Task: estimate the r²SCAN+rVV10 result for hexagonal cadmium sulfide (11-20) on an orthorhombic Ba2ZnAs2(010) substrate.
Answer: interfacial work of separation 0.962 J m-2, shortest nearest-neighbour distance across the interface 2.79 Å and interface dipole potential step ΔV 2.92 eV